Calculated properties

* atomic F adsorbed on hydroxylated anatase TiO2(001), with 4.7 terminal OH per nm², surface coverage 0.78 /nm²: r2SCAN+rVV10 (remark: the real surface's reconstruction is left out) shortest bond from adsorbate F to surface Ti 1.91 Å
* BF₃ adsorbed on bare TiSi₂(001), Strukturbericht type C54, undissociated, 0.64 molecules/nm²: r2SCAN+rVV10 (remark: the thin slab distorts; the surface is metastable, as it has a lower form) shortest bond from adsorbate F to surface Ti 2.19 Å, shortest bond from adsorbate B to surface Si 2.06 Å, maximum change in B–F bond length upon adsorption 0.179 Å
* atomic F adsorbed on bare TiN(111), ending in Ti, surface coverage 1.08 /nm²: rev-vdW-DF2 shortest bond from adsorbate F to surface Ti 2.14 Å
* F2 adsorbed on bare Ti(0001), coverage 0.84 per nm², reacted: split into 2 × F (on Ti), 1 F-F bond opened: RPBE (remark: the slab's magnetism is unchecked) shortest bond from adsorbate F to surface Ti 2.11 Å